Simulation summary

CoFePd3Ni3 in P4mm
functional: DFT-LDA
near-Fermi-level density of states (DOS, window half-width ≈ 0.4 eV): 1.274 states/eV per atom
DOS spin polarization near E_F: -67.32 %
maximum site-projected spin moment: 3.121 Bohr magnetons

VWGeSi3(110) surface in P4mm, 9.0 Å film
functional: r²SCAN
WF: 4.24 eV

GaAl2N3, (010) film, about 14 Å thick ({110} on the underlying cubic axes), with Sc for the outermost Al
functional: r²SCAN
EA: 1.84 eV

CaZnAsCl in R-3m, two-dimensional crystal, 1 layer
functional: optB86b-vdW
computed E_gap: 0.88 eV

Ca3Pt2Ga9 in C2/m, neutral Ga vacancy (5-fold site), 28-atom cell, from the pure elements
functional: r²SCAN
E_form: 1.24 eV

Cu2Cr3TaS8 in R-3m, substitutional Ni on the Cr site, 1 in 6
functional: PET-OMat-S (machine-learned potential)
remark: not the ground state
substitution energy E_sub: 1.46 eV

Ta2WMoP4(11-20) surface in P-6m2, 6.5 Å film
functional: GGA-PBEsol
computed E_gap: 0.00 eV

Ag3GaAl2(010) surface in Pmmn, 17.5 Å film
functional: DFT-LDA
remark: doubtful
near-Fermi-level density of states (DOS, window half-width ≈ 0.2 eV): 0.247 states/eV per atom